Simulation summary

When Ag2 Zn1 (C2/m) is calculated with r2SCAN, the average Bader volume of Ag is 17.5 Å3 and the average Bader volume of Zn is 13.4 Å3.
We ran r2SCAN+rVV10 on Br4 Ga1 O1 Ta1 (C2) and found that its average Bader volume of Ga is 22.6 Å3, its average Bader volume of Ta is 11.1 Å3, its average Bader volume of O is 14.3 Å3 and its average Bader volume of Br is 33.2 Å3.
We ran r2SCAN on Ga4 Pd13 Y6 (Im-3m) and found that its average Bader volume of Y is 15.3 Å3, its average Bader volume of Pd is 20.7 Å3 and its average Bader volume of Ga is 16.1 Å3.
When Ge3 Mn5 (C2/c) is calculated with r2SCAN, the average Bader volume of Mn is 12.4 Å3 and the average Bader volume of Ge is 19.3 Å3.
When Y5Mn2Te2 (Cmcm) is calculated with r2SCAN+rVV10, the average Bader volume of Mn is 29.0 Å3.
We ran r2SCAN on PtSi (platinum silicide) (Cmcm) and found that its average Bader volume of Pt is 22.4 Å3 and its average Bader volume of Si is 9.7 Å3.
We ran r2SCAN+rVV10 on Cl2 O2 Pb4 S1 (C2/m) and found that its average Bader volume of Pb is 24.9 Å3, its average Bader volume of O is 14.0 Å3, its average Bader volume of S is 27.2 Å3 and its average Bader volume of Cl is 30.4 Å3.
When Ba1 Ni1 Sb2 (Fmm2) is calculated with r2SCAN+rVV10, the average Bader volume of Ba is 27.9 Å3, the average Bader volume of Ni is 15.7 Å3 and the average Bader volume of Sb is 34.4 Å3.
We ran r2SCAN on Rh6GaAl5 (Cmmm) and found that its average Bader volume of Rh is 20.5 Å3, its average Bader volume of Ga is 10.8 Å3 and its average Bader volume of Al is 5.0 Å3.
We ran r2SCAN on Cd1 F8 K2 La1 (Pmmm) and found that its average Bader volume of K is 18.6 Å3, its average Bader volume of La is 18.5 Å3, its average Bader volume of Cd is 13.6 Å3 and its average Bader volume of F is 15.2 Å3.
We ran r2SCAN on Ag5 Eu1 In1 (Pnma) and found that its average Bader volume of Eu is 20.9 Å3, its average Bader volume of Ag is 20.5 Å3 and its average Bader volume of In is 22.9 Å3.
When La2Pt3AuZn4 (P-4m2) is calculated with r2SCAN, the average Bader volume of La is 21.6 Å3, the average Bader volume of Pt is 25.1 Å3, the average Bader volume of Au is 22.4 Å3 and the average Bader volume of Zn is 13.7 Å3.
We ran r2SCAN on Sc4P3Te (P63/mmc) and found that its average Bader volume of Sc is 10.9 Å3, its average Bader volume of P is 27.8 Å3 and its average Bader volume of Te is 35.0 Å3.
We ran r2SCAN on C2 Hf4 P1 Sb1 (P-6m2) and found that its average Bader volume of Hf is 12.8 Å3, its average Bader volume of C is 14.8 Å3, its average Bader volume of Sb is 27.7 Å3 and its average Bader volume of P is 21.2 Å3.
When Ru2SbAs3 (Pm) is calculated with r2SCAN, the average Bader volume of Ru is 16.3 Å3, the average Bader volume of Sb is 20.6 Å3 and the average Bader volume of As is 18.3 Å3.
When YFe3(BO3)4 (yttrium iron borate) (P3_121) is calculated with r2SCAN+U, the average Bader volume of Y is 12.6 Å3, the average Bader volume of Fe is 7.6 Å3, the average Bader volume of B is 1.5 Å3 and the average Bader volume of O is 13.1 Å3.
We ran r2SCAN on Pd3 Te2 (R32) and found that its average Bader volume of Pd is 19.0 Å3 and its average Bader volume of Te is 25.3 Å3.
We ran r2SCAN on Mg5 Zr1 (P4/mmm) and found that its average Bader volume of Mg is 18.9 Å3 and its average Bader volume of Zr is 39.4 Å3.
When Sb1 Sc6 Sn2 (P-62m) is calculated with r2SCAN, the average Bader volume of Sc is 14.7 Å3, the average Bader volume of Sn is 42.5 Å3 and the average Bader volume of Sb is 41.5 Å3.
When Ca2 P1 Pt6 (C2/m) is calculated with r2SCAN, the average Bader volume of Ca is 11.9 Å3, the average Bader volume of Pt is 20.1 Å3 and the average Bader volume of P is 12.3 Å3.
We ran r2SCAN on TaAl14 (P42/mnm) and found that its average Bader volume of Ta is 24.5 Å3 and its average Bader volume of Al is 15.7 Å3.
We ran r2SCAN on Mn3Co4Sb (I4/mmm) and found that its average Bader volume of Mn is 10.8 Å3, its average Bader volume of Co is 12.5 Å3 and its average Bader volume of Sb is 16.9 Å3.
When Cs2 S4 Ti1 Zn1 (Fddd) is calculated with r2SCAN+rVV10, the average Bader volume of Cs is 38.6 Å3, the average Bader volume of Zn is 13.2 Å3, the average Bader volume of Ti is 9.9 Å3 and the average Bader volume of S is 35.5 Å3.
We ran r2SCAN on HfFe4Sb (F-43m) and found that its average Bader volume of Hf is 13.9 Å3, its average Bader volume of Fe is 13.0 Å3 and its average Bader volume of Sb is 21.4 Å3.
We ran r2SCAN on Bi1 In2 O6 Sc1 (R3) and found that its average Bader volume of Bi is 17.6 Å3, its average Bader volume of Sc is 8.8 Å3, its average Bader volume of In is 12.0 Å3 and its average Bader volume of O is 13.8 Å3.
We ran r2SCAN+rVV10 on PtSeO3 (C2/m) and found that its average Bader volume of Pt is 19.9 Å3, its average Bader volume of Se is 15.3 Å3 and its average Bader volume of O is 12.6 Å3.
We ran r2SCAN on Al1 Mn2 Pd8 (C2/m) and found that its average Bader volume of Mn is 11.0 Å3, its average Bader volume of Pd is 16.6 Å3 and its average Bader volume of Al is 7.3 Å3.
We ran r2SCAN on Fe1 Pd12 Sc3 (P4/mmm) and found that its average Bader volume of Sc is 9.8 Å3, its average Bader volume of Fe is 11.0 Å3 and its average Bader volume of Pd is 17.1 Å3.
We ran r2SCAN on Ga1 In1 Pd1 Zn1 (I4mm) and found that its average Bader volume of Pd is 18.1 Å3, its average Bader volume of Zn is 13.9 Å3, its average Bader volume of In is 23.6 Å3 and its average Bader volume of Ga is 16.7 Å3.
When Al1 Ru3 Y3 (Cmcm) is calculated with r2SCAN, the average Bader volume of Y is 16.1 Å3, the average Bader volume of Ru is 28.0 Å3 and the average Bader volume of Al is 12.4 Å3.
When NaBiF6 (sodium hexafluorobismuthate) (R-3) is calculated with r2SCAN, the average Bader volume of Na is 8.2 Å3, the average Bader volume of Bi is 11.6 Å3 and the average Bader volume of F is 17.3 Å3.
We ran r2SCAN on Cu1 Ga2 Ti3 (Cmmm) and found that its average Bader volume of Ti is 11.7 Å3, its average Bader volume of Cu is 17.2 Å3 and its average Bader volume of Ga is 19.5 Å3.